First-principles data

According to r2SCAN+rVV10, the etch step *WOF3 + *F → WOF4(g) (the W is an adatom, and takes F from the terrace) on W(110) with 0.9×10¹⁴ F/cm² on its terrace (1.13 nm² slab cell) has an interatomic W-F distance in the activated complex (bond made by the reaction) of 2.07 Å, a tungsten-fluorine distance in the transition-state geometry, for the bond that breaks of 3.35 Å and a minimum possible magnitude of the TS imaginary frequency of 66 cm⁻¹.
At the RPBE//r2SCAN+rVV10 level, the reaction Sn* + 4 F* + Hhfac(g) → Sn vacancy + SnF3(hfac)(g) + HF(g) at a top Sn atom (originally bonded to 5 O and 1 F) on surface-fluorinated rutile-type SnO2(110) with an areal F density of 9.3 nm⁻² (1.29 nm² slab cell) (remark: r2SCAN+rVV10 missed its lab check on which materials etch; sensitive to the slab's thickness) shows an overall reaction energy, normalised to the number of atoms removed of 2.80 eV.
At the RPBE//rev-vdW-DF2 level, the C adatom on Al/Sc-terminated Al3Sc(111) at an initial N coverage of 14.6 nm⁻² (slab cell with a surface area of 1.16 nm²) (remark: the same calculation in rev-vdW-DF2 missed its lab check on clean surfaces; the surface itself rearranges; the layer rearranges into a higher form than its reference, and a lower one may exist; an adsorbed atom has sunk below the surface; the layer has a lower arrangement that the search missed; may include a further rebuilding of the surface) shows a ΔE_ads relative to the clean surface (positive = weaker adsorption) of -1.21 eV.
According to PBEsol, polar orthorhombic (Pca21) ZrO2 with Sn on 6.25% of the cation sites (stress-free, one quasi-random Zr30Sn2O64 cell, single domain, axis 1 the long one and 3 along the polarization as counted from fluorite) (remark: not checked against measurements) has a piezo coefficient d33 of -3.1 pm/V, a piezo coefficient d31 of -4.7 pm/V, a piezo coefficient d32 of -2.8 pm/V, a piezo coefficient d15 of -4.4 pm/V, a piezo coefficient d24 of 8.3 pm/V and an effective piezoelectric coefficient d33,f of a clamped film along c of -5.30 pm/V.
At the HSE06 ΔSCF on r2SCAN+rVV10 geometries level, a surface Al atom (bonded to 3 N, and to Cl of the adsorbate; 1.7 Å below the adsorbate-free surface's top heavy atom) beside reacted HCl (split into Cl (on Al) and H (on F)) on (0001) surface of AlN with three fluorine atoms for every four outermost aluminum atoms (surface coverage 1.00 nm⁻²) (remark: its lab check passed, but had no case like this; the slab has an unscreened polarization field; the slab's own field lowers the top's lines by roughly 0.55 eV against the substrate's; other products may be lower) shows an Al 2p3/2 binding energy shift relative to the substrate peak of 0.18 eV.
At the PBEsol level, randomly placed Al atoms on Zr sites in Al3Zr in I4/mmm (D023 structure, 5.8 per 100 lattice sites, or 23% of the Zr sites) shows a volumetric mass density of 3.85 g/cm3 and a volume change relative to the perfect crystal with the same number of lattice sites (uncertainty at least 0.5 percentage points) of -0.4 %.
At the RPBE level, Cd_Rh in Rh (rhodium metal) (remark: the same calculation in PBEsol missed its lab check) shows a relaxation volume of 5.4 Å³, a formation energy sensitivity to equibiaxial tensile strain in the (111) plane, ∂E_form/∂ε of -120 meV/% and a dE_f/dε (uniaxial stress ∥ [100], tensile ε > 0) of -32 meV/%.
At the optB88-vdW//r2SCAN+rVV10 level, an inhibitor layer of 1,2-ethanedithiol (bound by ethanedithiol + OH* → C2H5S2* + H2O) on a-Al2O3 with an OH site density of 7.2 sites/nm² (in-plane cell area 1.11 nm²) (remark: r2SCAN+rVV10 missed its lab check on layers' densities and losses; one patch of a glass that a learned potential made; the slab has a lower form) shows a differential reaction energy per molecule between coverages of 0 and 0.9 nm⁻² of -0.22 eV and a differential reaction energy per molecule between coverages of 0.9 and 1.8 nm⁻² of -0.52 eV.
According to rev-vdW-DF2, the reaction Ru(dmbd)(CO)3* + O* → Ru(dmbd)(CO)2* + CO2* on Ru(0001) precovered with 5.0 O per nm² (1.59 nm² cell, dmbd: 2,3-dimethylbutadiene) (remark: this method missed its lab check on clean surfaces' barriers; only an estimate, as no saddle converged; the clean surface's cell may differ in width; the clean surface's value is doubtful) has a difference in gas-referenced transition-state energy between the covered and clean surfaces (covered − clean) of 1.37 eV.
According to r2SCAN-D4/SMD//B3LYP-D4, the aqueous cleavage of the Si-H bond of Si(OH)-H on an edge of a ten-atom cage cut from silicon and capped with H, as on a (100) face (a cluster model of silicon) by OH⁻ (3 additional explicit H₂O, etchant at 1 mol L⁻¹, associative reaction path) (remark: this method missed its lab check) has a Gibbs energy of activation at 25 °C taken as the largest increase from the reactants or any preceding minimum of 69.4 kJ/mol and a base-10 logarithm of the per-bond Eyring rate in s⁻¹ at 25 °C and an etchant concentration of 1 mol L⁻¹ of 0.6.
At the LAK + Landauer transport level, Sc at the Σ9 (221)[1-10] symmetric tilt grain boundary in fcc Cu (substituting for Cu, 5.21 solute atoms per nm²) (remark: the same calculation in r2SCAN missed its lab check on pure metals' clean boundaries; the solute changed the boundary's structure; may not be converged) shows an increase in resistance-area product over the clean boundary of 0.27 fΩ m², a specific resistance (resistance × area) of 0.524 fΩ m², a mean electron reflection probability of 37.4 % and an area-normalized Landauer conductance of 0.7132 ×10¹⁵ S/m².
At the CCSD(T)//PBE0-D3(BJ) level, the gas-phase reaction Al(CH3CH(CH3)O)I2 → AlHI2 + CH3C(CH3)O (remark: the same calculation in ωB97M-V missed its lab check on main-group barriers; the saddle lies below the separated products) shows a transition-state enthalpy relative to reactants at 298 K, one step of 128.8 kJ/mol.
According to HISS + transition-state theory with r2SCAN prefactors, H_i in a-In-Ga-Zn-O (In:Ga:Zn = 1:3:6) (154-atom model no. 6) (remark: a learned potential made the glass; the activation energy is too high, to judge by measurements) has a log10 D (cm²/s) at 100 °C, E_F at the CBM, with trapping in charge state -1 of -15.6, a log10 D (cm²/s) at 200 °C, E_F at the CBM, with trapping in charge state -1 of -12.5, a log10 D (cm²/s) at 300 °C, E_F at the CBM, with trapping in charge state -1 of -10.5 and a log10 D (cm²/s) at 400 °C, E_F at the CBM, with trapping in charge state -1 of -9.1.
At the HSE06 level, a Si dangling bond (backed by two O and one Si) near the interface of SiO2 on Si(111) (1.4 Å into the amorphous SiO2 from interface 1, Fermi level at the VBM of Si, against H2 molecules) (remark: one site in one model; not checked against measurements) shows an E_form(q = +1) with respect to the H-passivated site of 0.91 eV, an E_form(q = 0) with respect to the H-passivated site of 1.55 eV and an E_form(q = -1) with respect to the H-passivated site of 3.19 eV.
At the rev-vdW-DF2 level, the formation of Ta(CH3)(NH2)Cl2* and CH4* from Ta(CH3)2(NH2)Cl2* and H* on the nitrogen-terminated (10-11) facet of ε-TaN (remark: this method missed its lab check) shows an activation energy E_a (reference: reactants adsorbed separately) of 1.39 eV.
At the rev-vdW-DF2 level, the reaction MoHCp(CO)3* + O* → MoH(cyclo[CCHCHCHCH])(CO)3* + OH* on Mo(110) (remark: a much lower path may exist) shows a C-H separation at the saddle point for the dissociating bond of 1.48 Å, a forming H-O bond distance at the TS of 1.28 Å, a ν_imag of the transition state (magnitude, slab frozen) of 1484 cm⁻¹, a net Bader charge of the adsorbate at the transition state of -3.05 e and a ΔE_ZPE‡ for the forward reaction of -0.18 eV.
According to r2SCAN + T-matrix and Boltzmann transport, Fe on Zn's site in ZnInGaO4 in R3m (ordered model, charge +1, 5 unpaired electrons, no free-carrier scattering, 1e20 defects/cm³, averaged over directions) (remark: this method missed its lab check on dopants that give free carriers; the defect's scattering is probably a little low; leaves out scattering by the defect's spin or reorientation; the real, disordered material conducts heat much less well; probably a little high, from the phonon mesh) has a decrease in the lattice contribution to the thermal conductivity at 300 K of 4.1 % and an added lattice thermal resistivity Δ(1/κ_L) at 300 K of 1.7 m K/kW.
At the RPBE ΔSCF on r2SCAN+rVV10 geometries level, a Si atom (in C2H6Si; bonded to 2 C, and to 3 Co of the surface) of reacted SiMe3Cl (split into C2H6Si (on Co), CH3 (on Co) and Cl (on Co)) on clean Co(0001) (surface coverage 1.19 nm⁻²) (remark: not checked against measurements; other products may be lower) shows a Si 2p3/2 core-level shift relative to Si bonded to 3 C and Cl in gas-phase SiMe3Cl (adsorbate-free surface's work function added) of -2.80 eV.
At the scalar-relativistic r2SCAN level, an isolated pair of neutral V and Y atoms (lowest electronic state found, head-on collision, by centre-of-mass energy) (remark: not checked against measurements) shows a distance of closest approach at 1000 eV of 0.574 Å and a distance of closest approach at 3000 eV of 0.395 Å.
According to r2SCAN+rVV10, Si_Te point defect in suspended monolayer 2H-MoTe2 (remark: such values missed their lab check) has an acceptor ionization energy (1−/0) of 1.15 eV, an E_CBM - E(1−/0) of 0.03 eV and a charge-state transition energy E(0/-1) on the absolute vacuum scale of -3.93 eV.
According to scalar-relativistic MP2, a two-atom system of uncharged Co and Ru in free space (state: lowest found, energy reference: free atoms) (remark: not checked against measurements; less sure, as one determinant describes the pair poorly) has an interatomic potential at 0.9 Å of 175.7 eV, an interatomic potential at 1 Å of 102.6 eV and an interatomic potential at 2 Å of -1.342 eV.
According to r2SCAN on r2SCAN+rVV10 geometries, an unsupported 5-cation-layer (111) slab cleaved from ferroelectric o-HfO2 (Pca21) (unpassivated film, in-plane lattice biaxially strained by -3%, c is the polar axis, surface names follow its pre-relaxation polarization) (remark: not checked against measurements; the film left that phase as it relaxed, and what it became depends on the search) has a surface excess energy per unit area, averaged over both sides and referenced to the equally strained crystal of 1.207 J m⁻², a total energy minus that of the strain-free bulk P21/c structure of 480.1 meV per cation and a vacuum level difference between the polar faces (positive minus negative) of -0.01 eV.
According to r2SCAN+rVV10, a free-standing (101) film of 8 cation layers cut from polar orthorhombic (Pca21) Hf0.5Zr0.5O2 (polar axis c, Hf and Zr in alternate planes, with 1 × (F⁻ added on the positive face and H⁺ added on the negative face) per 37 Å² cell) (remark: not checked against measurements) has a surface energy σ (mean of both faces, relative to the crystal and free HF at 0 K) of 1.36 J m⁻², a formation energy relative to monoclinic P21/c bulk and gas-phase HF at 0 K of 430.0 meV per cation, a polymorph energy of the bulk from which the slab was cut, measured from the monoclinic (P21/c) bulk of 38.7 meV per cation and a reaction energy relative to the bare film per pair of charges added to the surfaces, with uptake of HF (negative if favorable) of -3.878 eV.
At the HSE06 (partly with r2SCAN force constants) + T-matrix and Boltzmann transport level, the oxygen monovacancy (V_O) in α-gallium(III) oxide in R-3c (defect charge +2, conc. 1E20 cm-3, w/o free-carrier scattering, directional avg.) (remark: the same calculation in r2SCAN missed its lab check on dopants that give free carriers; the defect's scattering is probably a little low; the change in the bonds probably reaches beyond the atoms calculated; a lower structure may have been missed; this charge state may not be the stable one) shows a κ_ph at T = 200 K of 19.3 W m⁻¹ K⁻¹, a κ_ph at T = 400 K of 9.47 W m⁻¹ K⁻¹ and a κ_ph at T = 600 K of 6.45 W m⁻¹ K⁻¹.